Q: What does HSE06 give for NaAgI<sub>2</sub> in R-3m, #166?
A: The computed smallest direct gap is 3.47 eV.

Task: estimate the r2SCAN+rVV10 result for thallium bismuth selenide in R-3m, #166.
Answer: atomic volume 30.3 Å³ per atom

Task: estimate the r2SCAN result for BeB2N2 in R-3m.
Answer: E<sub>form</sub> -0.62 eV per atom

Q: What does PBE give for PbBeSiO<sub>4</sub> in Cc, #9?
A: The total magnetic moment per atom is 0.00 μ_B/atom.

Task: estimate the r2SCAN+rVV10 result for Ti<sub>2</sub>SBr<sub>4</sub> in Cm, #8.
Answer: atomic volume 25.1 Å³ per atom

Q: What does r2SCAN give for NaB<sub>2</sub>CN in Pbcm, #57?
A: The atomic volume is 10.6 Å³ per atom.

Task: estimate the r2SCAN result for SrMg<sub>3</sub>TiN<sub>4</sub> in Cm, #8.
Answer: total magnetic moment per atom 0.00 μ_B/atom

Task: estimate the PBE result for MgScO(BO<sub>3</sub>) in Cm, #8.
Answer: computed smallest direct gap 3.32 eV